First-principles data

According to r2SCAN+rVV10, the etch step (*O)3SiF + HCl(g) + H2O(g) → (*O)2SiClF + *OH + H2O(g) (HCl breaking the Si-O back bond, with H2O as the proton's relay) on amorphous SiO2 slab terminated with OH at an areal density of 4.1 nm⁻² (at the Si that starts bonded to F at 1.58, O at 1.60, O at 1.61 and O at 1.63 Å, whose 1.63 Å bond breaks, 1.45 nm² cell) (remark: one patch of a glass that a learned potential made; one site of one small amorphous model; the reference surface relaxed to a lower form; the surface is metastable, as it has a lower form) has a vacuum-referenced highest occupied eigenvalue of the slab prior to the step of -8.31 eV, a slab conduction band minimum (CBM) including surface states, relative to vacuum, before reaction of -2.09 eV, a vacuum-referenced energy of the slab's highest occupied state after reaction and desorption of any volatile product of -8.45 eV and an E_LUMO − E_vac of the slab (after the step, any gaseous product desorbed) of -2.23 eV. At the r2SCAN+rVV10 level, the reaction SiH3Cl(g) → SiH2Cl* + H* (dissociative adsorption; SiH2Cl goes to the Si rest atom and H to the Si adatom) at an adatom and the nearest rest atom (bare Si and bare Si) on clean Si(111)-2×2 with adatoms (1.54 nm² cell) (remark: its k-points omit Γ, so the gap may be too wide) shows a position of the slab's highest filled level on the vacuum scale prior to the reaction step of -5.12 eV and a lowest unoccupied orbital energy of the unreacted slab on the vacuum scale of -4.34 eV.